{"compound": "AgGaSn3", "space_group": "C2/m", "method": "r²SCAN", "electrons per atom (filled shells, Sn 5s)": 1.6, "band centre from the Fermi level (filled shells, Sn 5s) [eV]": -6.85, "electrons per atom (filled shells, Sn 5p)": 2.5, "band centre from the Fermi level (filled shells, Sn 5p) [eV]": -3.09}
{"compound": "Pb7Fe7F34", "space_group": "P-1", "method": "r2SCAN+U", "electrons per atom (filled shells, Pb 6s)": 1.9, "band centre from the valence band top (filled shells, Pb 6s) [eV]": -6.57, "electrons per atom (filled shells, Pb 6p)": 0.6, "band centre from the valence band top (filled shells, Pb 6p) [eV]": -5.62, "electrons per atom (filled shells, Fe 3d)": 5.6, "band centre from the valence band top (filled shells, Fe 3d) [eV]": -7.19}